| Formula | System | Theory | Sc–O(carboxyl) bond length [Å] | d(Sc–OH) [Å] | Shortest Sc–O(aqua) bond length [Å] | Maximum Sc–O(water) bond length [Å] |
|---|---|---|---|---|---|---|
| aqueous [Sc(C2O4)(OH)(H2O)4] | pentagonal bipyramidal, singlet, ligand bound by 2 carboxyl O; ligand, in any protonation state: oxalate | B3LYP-D4/C-PCM with no outer waters | 2.159 | 1.953 | 2.258 | 2.314 |